Calculated properties

Calculations on N at the coherent Cu(111)–2 ML h-BN interface (most stable site, one solute atom per 0.66 nm², matched at 1:1 surface cells, rotated by 0°, BN strained by 0.7% and 0.7%) with r²SCAN+rVV10 (remark: an idealized interface, with no sites tried inside the BN) yield a shortest N-B distance from the solute of 1.59 Å, a shortest N-Cu distance from the solute of 1.86 Å, a Bader charge of the N solute of -1.34 e and a Voronoi volume of the N solute of 9.2 Å³.